Computed values

[DFT (r2SCAN)] Tl2Y2Te3S [P3m1]: r2SCAN gap without the coupling = 1.06 eV
[DFT (r2SCAN)] AlBaGaS4 [P4/nbm]: r2SCAN gap without the coupling = 3.19 eV
[DFT (r2SCAN)] C2O6Rb2Sr [R-3m]: r2SCAN gap without the coupling = 4.77 eV
[DFT (r2SCAN)] Br4LiRbZn [P21/m]: r2SCAN gap without the coupling = 4.12 eV